DFT results

At the r2SCAN+rVV10//rev-vdW-DF2 level, the surface reaction Rh(CH2CHCHCH2)* + O* ⟶ Rh(CH2CHCHCH)* + OH* on the Rh(100) slab (remark: the same calculation in rev-vdW-DF2 missed its lab check) shows an E_act vs. separately adsorbed reactants of 1.33 eV.
At the optB88-vdW//rev-vdW-DF2 level, the reaction Ru(chd)(CO)3* + O* → Ru(CO)3* + cyclo[CH(O)CH2CH2CHCHCH]* on Ru(10-15) (chd: 1,3-cyclohexadiene) (remark: the same calculation in rev-vdW-DF2 missed its lab check; the barrier may be far too high, as the path may not begin at the reactant's lowest pose; only an estimate, as no saddle converged) shows an E_act vs. separately adsorbed reactants of 2.84 eV.
According to optB88-vdW//rev-vdW-DF2, MoF6_ads + Si(CH3)3_ads → MoF5_ads + SiF(CH3)3_ads over Mo(110) (remark: the same calculation in rev-vdW-DF2 missed its lab check; an adsorbed state has a lower form, perhaps behind a barrier; a lower minimum lies just before the saddle; only an estimate, as no saddle converged; further bonds break past the saddle) has an E_act vs. separately adsorbed reactants of 0.11 eV.
According to r2SCAN+rVV10//rev-vdW-DF2, the reaction Ir(cod)(Cp)* + H* → Ir(cod)* + CpH* on Ir(211) precovered with 5.5 H per nm² (1.82 nm² cell, cod: 1,5-cyclooctadiene) (remark: the same calculation in rev-vdW-DF2 missed its lab check on clean surfaces' barriers; an adsorbate's ring lies on the surface, and has nearly left its metal; the barrier may be far too high, as the path may not begin at the reactant's lowest pose; the path may rise further; the barrier may be too low, as DFT didn't follow the whole path; only an estimate, as no saddle converged) has an E_act vs. separately adsorbed reactants of 1.88 eV.